First-principles data

At the PW91 level, Nb₂S₅ (space group Pbam, No. 55) (at 7.5 GPa) shows an electronic density of states near the Fermi level (within about 0.4 eV) of 0.443 states/eV per atom.
At the SCAN level, NbW₂CN₂ (space group P3m1, No. 156) (at 2 GPa) shows an electronic density of states near the Fermi level (within about 0.4 eV) of 0.490 states/eV per atom.